Simulation summary

compound, symmetry, method, result
CsK2Yb(PO4)2, P-3m1, DFT-r2SCAN, m_h* (ab plane) 8.7 mₑ; effective mass of holes in the c direction 13 mₑ
Na3B5O8S, P21/c, DFT-r2SCAN, "b-axis hole mass m_h,b 2.6 mₑ; effective mass of holes in the c direction 8.0 mₑ"
gadolinium bromotungstate, P-1, DFT-r2SCAN, hole mass along the a-axis 0.40 mₑ
CdHCl3, P21/m, r²SCAN+rVV10, "b-axis hole mass m_h,b 0.73 mₑ; hole effective mass at 12° from the normal to the ab plane 3.9 mₑ; hole effective mass at 12° from the a axis 17 mₑ"
NaEuPS4, P21/m, DFT-r2SCAN, "b-axis hole mass m_h,b 27 mₑ"
NaAcFeH6, P3m1, DFT-r2SCAN, effective mass of holes in the c direction 3.0 mₑ
BaAg2GeF8, P2/m, DFT-r2SCAN, "b-axis hole mass m_h,b 3.3 mₑ; effective hole mass along a direction tilted 9° from the c axis 28 mₑ"
In2SnTe4, I-4, r²SCAN+rVV10, m_h* (ab plane) 0.32 mₑ; effective mass of holes in the c direction 4.3 mₑ
C14H16N2O2, P21, r²SCAN+rVV10, "b-axis hole mass m_h,b 12 mₑ; effective hole mass along a direction tilted 5° from the c axis 45 mₑ"
RbLuNiO3, Cmcm, r²SCAN+U, "effective mass of holes in the c direction 1.5 mₑ; hole mass along the a-axis 6.8 mₑ; b-axis hole mass m_h,b 7.5 mₑ"
ordered Rb1.5Li1.5As, R-3m, r²SCAN+rVV10, m_h* (ab plane) 3.7 mₑ; effective mass of holes in the c direction 1.6 mₑ
Pb2CdI6, P-31m, r²SCAN+rVV10, m_h* (ab plane) 1.1 mₑ; effective mass of holes in the c direction 1.2 mₑ